KGaGeO4 (space group I-4, tetragonal)
functional: DFT-HSE06
remark: doubtful: it includes the strain energy of another functional's geometry
formation energy per atom: -1.9 eV/atom

AuTaS3 (space group Cmcm, orthorhombic)
functional: SevenNet-l3i5 (machine-learned potential)
mean atomic volume: 19 Å³ per atom

ScBi2Sb (space group Cmc21, orthorhombic)
functional: DFT-r2SCAN
formation energy per atom: -0.3 eV/atom

Hf6SiGe5 (space group C2)
functional: GAM
D(E) averaged from about 0.4 eV below to about 0.4 eV above EF: 0.316 states/eV per atom